First-principles data

Calculations on the La_Zr defect in m-zirconium oxide (charge +1, spin 1, about C1 symmetry, nucleus: Zr with 7 O at 2.05 to 2.21 Å, 2.05 Å from the atom with the most spin) with r2SCAN on HSE06 geometries (remark: a lower, rearranged state exists; the isotropic part lacks core polarization; in a test radical the isotropic part was over 25% off the all-electron value) yield a ⁹¹Zr anisotropic hyperfine coupling constant b (A∥ = a + 2b) of -0.30 MHz.